We ran r2SCAN+rVV10 on an anatase TiO2 supercell of 16 formula units with 1 Ga substituting for Ti and 1 Cl for O (most stable of the configurations tested, unstressed, P1 space group) (remark: not checked against measurements) and found that its shortest lattice parameter is 3.759 Å, its length of the intermediate cell axis is 3.810 Å, its largest of the lattice constants a, b and c is 9.687 Å, its cell volume divided by the number of formula units is 34.69 Å³ and its max. displacement from ideal site is 0.60 Å.